r2SCAN meta-GGA run on CuPt₆Rh (P4/mmm, no. 123) finished: 11 component of the elastic stiffness tensor in Voigt notation = 339 GPa, 12 component of the elastic stiffness tensor in Voigt notation = 209 GPa, 13 component of the elastic stiffness tensor in Voigt notation = 210 GPa, 33 component of the elastic stiffness tensor in Voigt notation = 337 GPa, 44 component of the elastic stiffness tensor in Voigt notation = 106 GPa, 66 component of the elastic stiffness tensor in Voigt notation = 102 GPa
r2SCAN meta-GGA run on Ru₂La₂Ge (C2/c, no. 15) finished: 44 component of the elastic stiffness tensor in Voigt notation = 30.8 GPa, 55 component of the elastic stiffness tensor in Voigt notation = 19.0 GPa, 66 component of the elastic stiffness tensor in Voigt notation = 27.4 GPa, 15 component of the elastic stiffness tensor in Voigt notation = -10.4 GPa, 25 component of the elastic stiffness tensor in Voigt notation = 1.2 GPa, 35 component of the elastic stiffness tensor in Voigt notation = -16.2 GPa
r2SCAN meta-GGA run on TaNb2Pt3 (Pmma) finished: 44 component of the elastic stiffness tensor in Voigt notation = 93.9 GPa, 55 component of the elastic stiffness tensor in Voigt notation = 134 GPa, 66 component of the elastic stiffness tensor in Voigt notation = 93.8 GPa
r2SCAN meta-GGA run on La₂N₂S (C2/c, no. 15) finished: 44 component of the elastic stiffness tensor in Voigt notation = 52.5 GPa, 55 component of the elastic stiffness tensor in Voigt notation = 57.7 GPa, 66 component of the elastic stiffness tensor in Voigt notation = 63.1 GPa, 15 component of the elastic stiffness tensor in Voigt notation = 6.3 GPa, 25 component of the elastic stiffness tensor in Voigt notation = -3.5 GPa, 35 component of the elastic stiffness tensor in Voigt notation = 23.1 GPa
r2SCAN meta-GGA run on Ga₃Sr₃N₅ (P1̄, no. 2) finished: 45 component of the elastic stiffness tensor in Voigt notation = 7.8 GPa, 46 component of the elastic stiffness tensor in Voigt notation = -16.5 GPa, 56 component of the elastic stiffness tensor in Voigt notation = -6.8 GPa
r2SCAN+U+rVV10 run on VMn₅O₁₂ (C2/m, no. 12) finished: 44 component of the elastic stiffness tensor in Voigt notation = 13.0 GPa, 55 component of the elastic stiffness tensor in Voigt notation = 12.0 GPa, 66 component of the elastic stiffness tensor in Voigt notation = 147 GPa, 15 component of the elastic stiffness tensor in Voigt notation = -5.5 GPa, 25 component of the elastic stiffness tensor in Voigt notation = 5.6 GPa, 35 component of the elastic stiffness tensor in Voigt notation = 0.1 GPa
r2SCAN meta-GGA run on Sr2ScRhO5 (Cmc21) finished: 44 component of the elastic stiffness tensor in Voigt notation = 52.9 GPa, 55 component of the elastic stiffness tensor in Voigt notation = 19.7 GPa, 66 component of the elastic stiffness tensor in Voigt notation = 52.2 GPa
r2SCAN meta-GGA run on KGdC₂O₆ (C2/c, no. 15) finished: 11 component of the elastic stiffness tensor in Voigt notation = 90.2 GPa, 12 component of the elastic stiffness tensor in Voigt notation = 86.3 GPa, 13 component of the elastic stiffness tensor in Voigt notation = 28.5 GPa, 22 component of the elastic stiffness tensor in Voigt notation = 135 GPa, 23 component of the elastic stiffness tensor in Voigt notation = 8.3 GPa, 33 component of the elastic stiffness tensor in Voigt notation = 77.5 GPa
r2SCAN meta-GGA run on Zn₂Pd₄La₃ (C2/m, no. 12) finished: 44 component of the elastic stiffness tensor in Voigt notation = 12.3 GPa, 55 component of the elastic stiffness tensor in Voigt notation = 24.5 GPa, 66 component of the elastic stiffness tensor in Voigt notation = 18.3 GPa, 15 component of the elastic stiffness tensor in Voigt notation = -12.0 GPa, 25 component of the elastic stiffness tensor in Voigt notation = -12.5 GPa, 35 component of the elastic stiffness tensor in Voigt notation = -11.9 GPa
r2SCAN+rVV10 run on La₃BaS₄ (P6₃/mmc, no. 194) finished: 11 component of the elastic stiffness tensor in Voigt notation = 112 GPa, 12 component of the elastic stiffness tensor in Voigt notation = 51.0 GPa, 13 component of the elastic stiffness tensor in Voigt notation = 57.2 GPa, 33 component of the elastic stiffness tensor in Voigt notation = 116 GPa, 44 component of the elastic stiffness tensor in Voigt notation = 56.1 GPa
r2SCAN+rVV10 run on C₁₃H₁₃FN₂OS (P1̄, no. 2) finished: 11 component of the elastic stiffness tensor in Voigt notation = 23.5 GPa, 12 component of the elastic stiffness tensor in Voigt notation = 3.3 GPa, 13 component of the elastic stiffness tensor in Voigt notation = 4.9 GPa, 22 component of the elastic stiffness tensor in Voigt notation = 23.5 GPa, 23 component of the elastic stiffness tensor in Voigt notation = 6.3 GPa, 33 component of the elastic stiffness tensor in Voigt notation = 16.9 GPa
r2SCAN+rVV10 run on C₁₄H₁₈CoN₁₂O₈ (P1̄, no. 2) finished: 24 component of the elastic stiffness tensor in Voigt notation = 2.9 GPa, 25 component of the elastic stiffness tensor in Voigt notation = -6.2 GPa, 26 component of the elastic stiffness tensor in Voigt notation = -17.2 GPa, 34 component of the elastic stiffness tensor in Voigt notation = -3.7 GPa, 35 component of the elastic stiffness tensor in Voigt notation = -0.3 GPa, 36 component of the elastic stiffness tensor in Voigt notation = -1.4 GPa
r2SCAN meta-GGA run on La2RuPd3Ge4 (P-4m2) finished: 11 component of the elastic stiffness tensor in Voigt notation = 192 GPa, 12 component of the elastic stiffness tensor in Voigt notation = 82.3 GPa, 13 component of the elastic stiffness tensor in Voigt notation = 103 GPa, 33 component of the elastic stiffness tensor in Voigt notation = 170 GPa, 44 component of the elastic stiffness tensor in Voigt notation = 60.3 GPa, 66 component of the elastic stiffness tensor in Voigt notation = 54.4 GPa
r2SCAN+rVV10 run on InGa2Te3 (C2/m) finished: 46 component of the elastic stiffness tensor in Voigt notation = 8.8 GPa
r2SCAN+rVV10 run on Sb₂Te₂Se (R3m, no. 160) finished: 11 component of the elastic stiffness tensor in Voigt notation = 79.9 GPa, 12 component of the elastic stiffness tensor in Voigt notation = 24.3 GPa, 13 component of the elastic stiffness tensor in Voigt notation = 20.0 GPa, 33 component of the elastic stiffness tensor in Voigt notation = 35.7 GPa, 44 component of the elastic stiffness tensor in Voigt notation = 21.9 GPa, 14 component of the elastic stiffness tensor in Voigt notation = -10.9 GPa
r2SCAN+rVV10 run on Ba2InAlTe5 (Cmc21) finished: 11 component of the elastic stiffness tensor in Voigt notation = 73.8 GPa, 12 component of the elastic stiffness tensor in Voigt notation = 22.0 GPa, 13 component of the elastic stiffness tensor in Voigt notation = 25.5 GPa, 22 component of the elastic stiffness tensor in Voigt notation = 40.0 GPa, 23 component of the elastic stiffness tensor in Voigt notation = 22.4 GPa, 33 component of the elastic stiffness tensor in Voigt notation = 51.8 GPa
r2SCAN meta-GGA run on Ca3GaO (Pm-3m) finished: 11 component of the elastic stiffness tensor in Voigt notation = 101 GPa, 12 component of the elastic stiffness tensor in Voigt notation = 33.9 GPa, 44 component of the elastic stiffness tensor in Voigt notation = 49.4 GPa
r2SCAN meta-GGA run on ErPd2Ge (Pnma) finished: 44 component of the elastic stiffness tensor in Voigt notation = 42.4 GPa, 55 component of the elastic stiffness tensor in Voigt notation = 54.5 GPa, 66 component of the elastic stiffness tensor in Voigt notation = 55.8 GPa
r2SCAN meta-GGA run on CuRbC₂ (P4₂/mmc, no. 131) finished: 11 component of the elastic stiffness tensor in Voigt notation = 173 GPa, 12 component of the elastic stiffness tensor in Voigt notation = 4.2 GPa, 13 component of the elastic stiffness tensor in Voigt notation = 8.5 GPa, 33 component of the elastic stiffness tensor in Voigt notation = 18.3 GPa, 44 component of the elastic stiffness tensor in Voigt notation = 3.2 GPa, 66 component of the elastic stiffness tensor in Voigt notation = 1.7 GPa
r2SCAN meta-GGA run on Pt₅HfSb (P4/mmm, no. 123) finished: 11 component of the elastic stiffness tensor in Voigt notation = 264 GPa, 12 component of the elastic stiffness tensor in Voigt notation = 177 GPa, 13 component of the elastic stiffness tensor in Voigt notation = 150 GPa, 33 component of the elastic stiffness tensor in Voigt notation = 275 GPa, 44 component of the elastic stiffness tensor in Voigt notation = 40.6 GPa, 66 component of the elastic stiffness tensor in Voigt notation = 110 GPa
r2SCAN meta-GGA run on KCs₂AsO₄ (P2₁/m, no. 11) finished: 46 component of the elastic stiffness tensor in Voigt notation = 0.5 GPa
r2SCAN+rVV10 run on La₂Te₅ (Cmcm, no. 63) finished: 44 component of the elastic stiffness tensor in Voigt notation = 17.6 GPa, 55 component of the elastic stiffness tensor in Voigt notation = 43.1 GPa, 66 component of the elastic stiffness tensor in Voigt notation = 17.9 GPa
r2SCAN meta-GGA run on Zr₅MgP₆ (C2/m, no. 12) finished: 11 component of the elastic stiffness tensor in Voigt notation = 228 GPa, 12 component of the elastic stiffness tensor in Voigt notation = 64.6 GPa, 13 component of the elastic stiffness tensor in Voigt notation = 89.6 GPa, 22 component of the elastic stiffness tensor in Voigt notation = 227 GPa, 23 component of the elastic stiffness tensor in Voigt notation = 92.9 GPa, 33 component of the elastic stiffness tensor in Voigt notation = 201 GPa
r2SCAN meta-GGA run on Sc₅NCl₈ (C2/m, no. 12) finished: 46 component of the elastic stiffness tensor in Voigt notation = 1.8 GPa